Within r²SCAN+rVV10, BaTa3Se6 (space group #193) is found to have a free-carrier plasma frequency of 1.95 eV, a vF,rms of 3.08 ×10⁵ m/s, a ρλ of 40.2 ×10⁻¹⁶ Ω m², an ωp,min of 1.19 eV, a maximum Drude plasma frequency of 2.24 eV and a resistivity–mean free path product along the best axis of 30.8 ×10⁻¹⁶ Ω m².

Within r²SCAN+rVV10, Ca4Ag3Bi8 (space group #115) is found to have a free-carrier plasma frequency of 4.32 eV, a vF,rms of 6.12 ×10⁵ m/s, a ρλ of 18.0 ×10⁻¹⁶ Ω m², an ωp,min of 2.69 eV, a maximum Drude plasma frequency of 4.94 eV and a resistivity–mean free path product along the best axis of 14.5 ×10⁻¹⁶ Ω m².

HgPd4F12 (space group I4/mmm) was studied in r2SCAN meta-GGA, where its free-carrier plasma frequency equals 1.86 eV, its vF,rms equals 4.73 ×10⁵ m/s, its ρλ equals 68.7 ×10⁻¹⁶ Ω m², its ωp,min equals 0.60 eV, its maximum Drude plasma frequency equals 3.12 eV and its resistivity–mean free path product along the best axis equals 25.0 ×10⁻¹⁶ Ω m².

Within r2SCAN meta-GGA, Mg3Rh2Ga9 (space group #71) is found to have a free-carrier plasma frequency of 4.66 eV, a vF,rms of 7.15 ×10⁵ m/s, a ρλ of 17.6 ×10⁻¹⁶ Ω m², an ωp,min of 3.52 eV, a maximum Drude plasma frequency of 6.09 eV and a resistivity–mean free path product along the best axis of 10.6 ×10⁻¹⁶ Ω m².

YNbSi (space group #129) was studied in r2SCAN meta-GGA, where its free-carrier plasma frequency equals 3.59 eV, its vF,rms equals 5.41 ×10⁵ m/s, its ρλ equals 22.4 ×10⁻¹⁶ Ω m², its ωp,min equals 2.32 eV, its maximum Drude plasma frequency equals 4.08 eV and its resistivity–mean free path product along the best axis equals 17.9 ×10⁻¹⁶ Ω m².

Within r2SCAN meta-GGA, CoNiGe (space group #62) is found to have a free-carrier plasma frequency of 1.81 eV, a vF,rms of 1.59 ×10⁵ m/s, a ρλ of 26.3 ×10⁻¹⁶ Ω m², an ωp,min of 1.13 eV, a maximum Drude plasma frequency of 2.58 eV and a resistivity–mean free path product along the best axis of 14.0 ×10⁻¹⁶ Ω m².

Within r2SCAN meta-GGA, Mg4In5Al (space group #123) is found to have a free-carrier plasma frequency of 8.46 eV, a vF,rms of 12.9 ×10⁵ m/s, a ρλ of 9.37 ×10⁻¹⁶ Ω m², an ωp,min of 7.37 eV, a maximum Drude plasma frequency of 8.95 eV and a resistivity–mean free path product along the best axis of 8.57 ×10⁻¹⁶ Ω m².

Y2Pd4Ga5 (space group #69) was studied in r2SCAN meta-GGA, where its free-carrier plasma frequency equals 3.60 eV, its vF,rms equals 5.77 ×10⁵ m/s, its ρλ equals 23.1 ×10⁻¹⁶ Ω m², its ωp,min equals 3.35 eV, its maximum Drude plasma frequency equals 3.82 eV and its resistivity–mean free path product along the best axis equals 21.9 ×10⁻¹⁶ Ω m².

Within r2SCAN meta-GGA, MgIrCuZn (space group F-43m) is found to have a free-carrier plasma frequency of 6.72 eV, a vF,rms of 8.58 ×10⁵ m/s and a ρλ of 9.81 ×10⁻¹⁶ Ω m².

Within r2SCAN meta-GGA, Ti4RhIr (space group #123) is found to have a free-carrier plasma frequency of 3.79 eV, a vF,rms of 4.72 ×10⁵ m/s, a ρλ of 16.2 ×10⁻¹⁶ Ω m², an ωp,min of 3.08 eV, a maximum Drude plasma frequency of 4.09 eV and a resistivity–mean free path product along the best axis of 13.9 ×10⁻¹⁶ Ω m².

Mn2PdPt (space group #139) was studied in r2SCAN meta-GGA, where its free-carrier plasma frequency equals 2.69 eV, its vF,rms equals 6.41 ×10⁵ m/s, its ρλ equals 45.4 ×10⁻¹⁶ Ω m², its ωp,min equals 2.55 eV, its maximum Drude plasma frequency equals 2.76 eV and its resistivity–mean free path product along the best axis equals 43.4 ×10⁻¹⁶ Ω m².

Ba3Ag4Ge2 (space group #12) was studied in r2SCAN meta-GGA, where its free-carrier plasma frequency equals 2.43 eV, its vF,rms equals 3.76 ×10⁵ m/s, its ρλ equals 35.2 ×10⁻¹⁶ Ω m², its ωp,min equals 0.94 eV, its maximum Drude plasma frequency equals 2.90 eV and its resistivity–mean free path product along the best axis equals 25.1 ×10⁻¹⁶ Ω m².

Within r2SCAN meta-GGA, Ni6RhCu (space group #69) is found to have a free-carrier plasma frequency of 5.23 eV, a vF,rms of 3.30 ×10⁵ m/s, a ρλ of 8.14 ×10⁻¹⁶ Ω m², an ωp,min of 5.17 eV, a maximum Drude plasma frequency of 5.33 eV and a resistivity–mean free path product along the best axis of 6.97 ×10⁻¹⁶ Ω m².

Within r2SCAN meta-GGA, La2Fe2Si2C (space group C2/m) is found to have a free-carrier plasma frequency of 0.95 eV, a vF,rms of 1.89 ×10⁵ m/s, a ρλ of 116 ×10⁻¹⁶ Ω m², an ωp,min of 0.82 eV, a maximum Drude plasma frequency of 1.04 eV and a resistivity–mean free path product along the best axis of 99.0 ×10⁻¹⁶ Ω m².

Within r2SCAN meta-GGA, ScHfRhPd (space group #216) is found to have a free-carrier plasma frequency of 5.68 eV, a vF,rms of 5.50 ×10⁵ m/s and a ρλ of 8.78 ×10⁻¹⁶ Ω m².

FeNi2 (space group #12) was studied in r2SCAN meta-GGA, where its free-carrier plasma frequency equals 6.13 eV, its vF,rms equals 4.62 ×10⁵ m/s, its ρλ equals 8.99 ×10⁻¹⁶ Ω m², its ωp,min equals 5.99 eV, its maximum Drude plasma frequency equals 6.34 eV and its resistivity–mean free path product along the best axis equals 8.35 ×10⁻¹⁶ Ω m².